First-principles data

A Ti atom (in Cl3Ti; bonded to 3 Cl, and to O of the surface) of the adsorbed product of the step O-H* + TiCl4 → O-TiCl3* + HCl on Si0.5Ge0.5(100) with OH and H coadsorbed at the Si and Ge sites, respectively, of every dimer, on alternate sides of the row (at a coverage of 0.82/nm²) was studied in r2SCAN+rVV10 (remark: one random arrangement of the alloy; the product may have lower forms), where its length of the shortest titanium–chlorine bond equals 2.18 Å, its longest Ti–Cl bond length equals 2.21 Å, its Ti–O(surf) bond length equals 1.74 Å and its vertical offset Δz from the highest non-H atom of the pre-adsorption surface equals 1.5 Å.